formula	space group	theory	mean Ba–neighbor distance (6 nearest neighbors) [Å]
Cs4BaCaCl4IBr3	Amm2	DFT-HSE06	3.043